Computed values

| compound | symmetry | case | functional | remark | formation energy [eV] |
|---|---|---|---|---|---|
| UPb2TeO8 | P21/c | neutral O vacancy (site 4 of 4), 24-atom cell, from the pure elements | HSE | - | 1.9 |
| Mg5Zn3O8 | P3m1 | v_{O}^{0} (site 1 of 8), 48-atom cell, from the pure elements | MS2 | doubtful: it includes the strain energy of another functional's geometry | 4.4 |
| AcMoGeO6 | P312 | H_{i}^{0}, 27-atom cell, from the pure elements | r²SCAN | doubtful: it includes the strain energy of another functional's geometry | 0.2 |
| scheelite-type YVO4 | - | Va_{O}^{0}, 24-atom cell, from the pure elements | LAK | doubtful: it includes the strain energy of another functional's geometry | 5.3 |
| Ga6Al2N7P | P3m1 | v_{N}^{0} (site 4 of 7), 48-atom cell, from the pure elements | r²SCAN+D3(BJ) | doubtful: it includes the strain energy of another functional's geometry | 4.3 |
| Tl2ZnI4 | P21 | neutral I vacancy (site 2 of 4), 28-atom cell, from the pure elements | LDA | doubtful: it includes the strain energy of another functional's geometry | 3.3 |
| TiSiC2 | P-4m2 | H_{i}^{0}, 32-atom cell, from the pure elements | MS-PBEl | doubtful: it includes the strain energy of another functional's geometry | 0.9 |
| BaFeNiP2 | C2 | neutral Fe vacancy, 30-atom cell, from the pure elements | HSE | doubtful: it includes the strain energy of another functional's geometry | 1.3 |
| Ti2AlO | P63/mmc | neutral O vacancy, 32-atom cell, from the pure elements | SevenNet-0 (machine-learned potential) | - | 5.1 |
| NaBa2Ni3O6 | Fmmm | Na_{i}^{0}, 24-atom cell, from the pure elements | HSE | doubtful: it includes the strain energy of another functional's geometry | 0.0 |
| CrIr2Zn | P4/mmm | Zn_{Cr}^{0}, 32-atom cell, from the pure elements | HSE | doubtful: it includes the strain energy of another functional's geometry | -0.3 |
| CdFe2O4 | I41/amd | neutral O vacancy, 28-atom cell, from the pure elements | GGA-PBEsol | doubtful: the cells may be in different spin or electronic states, so their differences needn't come from the stated change | 2.8 |